[r²SCAN] tetragonal N3 Ta4 (I4/mmm), ruthenium hopping between interstitial positions, alloy with an ordered atomic arrangement (remark: not checked against measurements; a lower path may be missing): in-plane migration barrier, (001) plane = 2.91 eV, migration barrier in all three dimensions = 3.24 eV, solution energy at the highest saddle point, relative to bulk Ru = 8.96 eV